[rev-vdW-DF2] ordered In0.5Ga1.5AsN (No. 6) (remark: doubtful: it includes the strain energy of another functional's geometry): energy of mixing ΔE_mix (reference states: InGa3As4 and InGa3N4, both in space group Pm) = 211.1 meV per atom